First-principles data

Task: estimate the r2SCAN+rVV10 result for YLiCsCl5 in C2/c.
Answer: calculated E_gap 5.27 eV

Q: What does r²SCAN give for Pb2Mg3Ba in C2/m?
A: The calculated E_gap is 0.00 eV.

Q: What does HSE06 give for LiNpO6P in P-1?
A: The calculated E_gap is 3.80 eV.

Task: estimate the HSE06 result for PuRbTeCl2 in Cmcm.
Answer: calculated E_gap 1.18 eV

Q: What does r²SCAN give for Ag2MnGeS4 in I-42m?
A: The calculated E_gap is 1.19 eV.

Task: estimate the HSE06 result for Sr2FeTiO6 in Fm-3m.
Answer: calculated E_gap 0.00 eV

Task: estimate the r²SCAN result for UPr3O6Cl3 in P6_3/m (remark: 4f levels left out).
Answer: calculated E_gap 1.72 eV

Q: What does HSE06 give for C17H16N2S3 in P-1?
A: The calculated E_gap is 3.75 eV.

Task: estimate the HSE06 result for CeBr2Cl in Cmcm.
Answer: calculated E_gap 4.21 eV

Q: What does HSE06 give for ordered Hg0.5Cd0.5Se in Cm?
A: The calculated E_gap is 0.64 eV.

Q: What does HSE06 give for IrInH6 in C2?
A: The calculated E_gap is 3.48 eV.

Task: estimate the HSE06 result for Mg3Rh2Si in Fd-3m.
Answer: calculated E_gap 0.00 eV

Task: estimate the HSE06 result for TlFe2PdBr8 in Cm.
Answer: calculated E_gap 1.46 eV

Q: What does HSE06 give for SnPuTl2S4 in P2/m?
A: The calculated E_gap is 0.00 eV.

Q: What does HSE06 give for Li3Ni(BO3)2 in P-1?
A: The calculated E_gap is 3.03 eV.

Q: What does HSE06 give for SnTe2 in Pbca?
A: The calculated E_gap is 0.00 eV.